Simulation summary

Within DFT (r2SCAN), the 193Ir Mössbauer spectrum of La<sub>6</sub>IrAu<sub>2</sub> [P2<sub>1</sub>/c, no. 14] is found to have an isomer shift against Ir metal (Ir) of 3.97 mm/s, a quadrupole splitting (Ir) of -2.30 mm/s, a field gradient Vzz (Ir) of -13.2 ×10²¹ V/m² and a field gradient's asymmetry (Ir) of 0.92.